With the Boltzmann equation for a metal (on r2SCAN's electron-phonon coupling, with PBEsol's spin-orbit correction), we obtain for Na4AgAu [I422] (spin-orbit: if heavy) an intrinsic (phonon-limited) resistivity ρ_e-ph at T = 300 K (r²SCAN plus SOC correction, if any) of 6.04 μΩ·cm, a minimum over directions of the phonon-limited resistivity ρ at 300 K (r2SCAN, with SOC correction if any) of 3.08 μΩ·cm, a resistivity anisotropy ρ_max/ρ_min (r2SCAN, with any spin-orbit correction) of 3.78, an electron MFP at 300 K (r²SCAN, incl. SOC correction if any) of 26.9 nm, a Drude relaxation time at 300 K of 27.7 fs and a line resistivity at 8 nm linewidth and 300 K (square cross-section, r2SCAN with any spin-orbit coupling correction) of 10.6 μΩ·cm.

With phonons alone in r2SCAN, at 300 K, we obtain for PdMg4CaLi [Cmcm] (spin-orbit: if heavy) an intrinsic (phonon-limited) resistivity ρ_e-ph at T = 300 K (r²SCAN plus SOC correction, if any) of 13.55 μΩ·cm and an electron MFP at 300 K (r²SCAN, incl. SOC correction if any) of 11.7 nm.

Calculations on Ti3Zn4Al5 [Pmmm] (spin-orbit: if heavy) with phonons alone in r2SCAN, at 300 K yield an intrinsic (phonon-limited) resistivity ρ_e-ph at T = 300 K (r²SCAN plus SOC correction, if any) of 8.82 μΩ·cm and an electron MFP at 300 K (r²SCAN, incl. SOC correction if any) of 17.6 nm.

With the Boltzmann equation for a metal (on r2SCAN's electron-phonon coupling, with PBEsol's spin-orbit correction), we obtain for A15 Ta3Sb (spin-orbit: if heavy) an intrinsic (phonon-limited) resistivity ρ_e-ph at T = 300 K (r²SCAN plus SOC correction, if any) of 100.41 μΩ·cm, a minimum over directions of the phonon-limited resistivity ρ at 300 K (r2SCAN, with SOC correction if any) of 100.41 μΩ·cm, a resistivity anisotropy ρ_max/ρ_min (r2SCAN, with any spin-orbit correction) of 1.00, an electron MFP at 300 K (r²SCAN, incl. SOC correction if any) of 5.0 nm, a r2SCAN Drude scattering time τ of electrons at 300 K, including any SOC correction of 14.1 fs and a line resistivity at 8 nm linewidth and 300 K (square cross-section, r2SCAN with any spin-orbit coupling correction) of 134.9 μΩ·cm.

Calculations on GaSc2GeO2 [P-4m2] (spin-orbit: if heavy) with phonons alone in r2SCAN, at 300 K yield an intrinsic (phonon-limited) resistivity ρ_e-ph at T = 300 K (r²SCAN plus SOC correction, if any) of 24.43 μΩ·cm and an electron MFP at 300 K (r²SCAN, incl. SOC correction if any) of 5.3 nm.

With phonons alone in r2SCAN, at 300 K, we obtain for ZnPd3 [P4/mmm] (spin-orbit: if heavy) an intrinsic (phonon-limited) resistivity ρ_e-ph at T = 300 K (r²SCAN plus SOC correction, if any) of 4.41 μΩ·cm and an electron MFP at 300 K (r²SCAN, incl. SOC correction if any) of 26.0 nm.

Calculations on LaCaNa3N [P3m1] (spin-orbit: if heavy) with phonons alone in r2SCAN, at 300 K yield an intrinsic (phonon-limited) resistivity ρ_e-ph at T = 300 K (r²SCAN plus SOC correction, if any) of 60.72 μΩ·cm and an electron MFP at 300 K (r²SCAN, incl. SOC correction if any) of 5.6 nm.

With the Boltzmann equation for a metal (on r2SCAN's electron-phonon coupling, with PBEsol's spin-orbit correction), we obtain for Zr3Hf2B10 [P6/mmm] (spin-orbit: if heavy) an intrinsic (phonon-limited) resistivity ρ_e-ph at T = 300 K (r²SCAN plus SOC correction, if any) of 5.44 μΩ·cm, an electron-phonon resistivity at 300 K along the direction of highest conductivity of 5.09 μΩ·cm, a resistivity anisotropy ρ_max/ρ_min of 1.24, an electron MFP at 300 K (r²SCAN, incl. SOC correction if any) of 44.9 nm, a r2SCAN Drude scattering time τ of electrons at 300 K, including any SOC correction of 44.1 fs and a line resistivity at 8 nm linewidth and 300 K (square cross-section, r2SCAN with any spin-orbit coupling correction) of 26.8 μΩ·cm.

With the Boltzmann equation for a metal (on r2SCAN's electron-phonon coupling, with PBEsol's spin-orbit correction), we obtain for Rb3Au3Zn4 [P-3m1] (spin-orbit: if heavy) (remark: relaxed again to a volume 8% larger than its try's) an intrinsic (phonon-limited) resistivity ρ_e-ph at T = 300 K (r²SCAN plus SOC correction, if any) of 24.12 μΩ·cm and an electron MFP at 300 K (r²SCAN, incl. SOC correction if any) of 10.6 nm.

With the Boltzmann equation for a metal (on r2SCAN's electron-phonon coupling, with PBEsol's spin-orbit correction), we obtain for WMoB4 [Pmmn] (spin-orbit: if heavy) an intrinsic (phonon-limited) resistivity ρ_e-ph at T = 300 K (r²SCAN plus SOC correction, if any) of 14.72 μΩ·cm, a minimum over directions of the phonon-limited resistivity ρ at 300 K (r2SCAN, with SOC correction if any) of 8.21 μΩ·cm, a resistivity anisotropy ρ_max/ρ_min (r2SCAN, with any spin-orbit correction) of 3.11, an electron MFP at 300 K (r²SCAN, incl. SOC correction if any) of 24.1 nm, a r2SCAN Drude scattering time τ of electrons at 300 K, including any SOC correction of 41.9 fs and a line resistivity at 8 nm linewidth and 300 K (square cross-section, r2SCAN with any spin-orbit coupling correction) of 22.4 μΩ·cm.

Calculations on In2Te [P-3m1] (spin-orbit: if heavy) with the Boltzmann equation for a metal (on r2SCAN's electron-phonon coupling, with PBEsol's spin-orbit correction) yield an intrinsic (phonon-limited) resistivity ρ_e-ph at T = 300 K (r²SCAN plus SOC correction, if any) of 33.71 μΩ·cm, a minimum over directions of the phonon-limited resistivity ρ at 300 K (r2SCAN, with SOC correction if any) of 28.08 μΩ·cm, a resistivity anisotropy ρ_max/ρ_min (r2SCAN, with any spin-orbit correction) of 1.33, an electron MFP at 300 K (r²SCAN, incl. SOC correction if any) of 7.7 nm, a r2SCAN Drude scattering time τ of electrons at 300 K, including any SOC correction of 7.4 fs and a line resistivity at 8 nm linewidth and 300 K (square cross-section, r2SCAN with any spin-orbit coupling correction) of 53.4 μΩ·cm.

With phonons alone in r2SCAN, at 300 K, we obtain for ZnCu4Y [P-6m2] (spin-orbit: if heavy) an intrinsic (phonon-limited) resistivity ρ_e-ph at T = 300 K (r²SCAN plus SOC correction, if any) of 16.64 μΩ·cm and an electron MFP at 300 K (r²SCAN, incl. SOC correction if any) of 6.0 nm.

Calculations on Ni2ThSi2 [I4/mmm] (spin-orbit: if heavy) with the Boltzmann equation for a metal (on r2SCAN's electron-phonon coupling, with PBEsol's spin-orbit correction) yield an intrinsic (phonon-limited) resistivity ρ_e-ph at T = 300 K (r²SCAN plus SOC correction, if any) of 18.63 μΩ·cm, a minimum over directions of the phonon-limited resistivity ρ at 300 K (r2SCAN, with SOC correction if any) of 12.31 μΩ·cm, a resistivity anisotropy ρ_max/ρ_min (r2SCAN, with any spin-orbit correction) of 2.04, an electron MFP at 300 K (r²SCAN, incl. SOC correction if any) of 7.3 nm, a Drude relaxation time at 300 K of 11.7 fs and a line resistivity at 8 nm linewidth and 300 K (square cross-section, r2SCAN with any spin-orbit coupling correction) of 21.7 μΩ·cm.

Calculations on In2Ti4CN [P-3m1] (spin-orbit: if heavy) with phonons alone in r2SCAN, at 300 K yield an intrinsic (phonon-limited) resistivity ρ_e-ph at T = 300 K (r²SCAN plus SOC correction, if any) of 25.50 μΩ·cm and an electron MFP at 300 K (r²SCAN, incl. SOC correction if any) of 10.8 nm.

With phonons alone in r2SCAN, at 300 K, we obtain for Ru2Tc2Nb3ScH [P4/mmm] (spin-orbit: if heavy) an intrinsic (phonon-limited) resistivity ρ_e-ph at T = 300 K (r²SCAN plus SOC correction, if any) of 29.50 μΩ·cm and an electron MFP at 300 K (r²SCAN, incl. SOC correction if any) of 7.6 nm.

Calculations on Al10Ag3Na4Si4 [I4/mmm] (spin-orbit: if heavy) with phonons alone in r2SCAN, at 300 K yield an intrinsic (phonon-limited) resistivity ρ_e-ph at T = 300 K (r²SCAN plus SOC correction, if any) of 20.88 μΩ·cm and an electron MFP at 300 K (r²SCAN, incl. SOC correction if any) of 17.6 nm.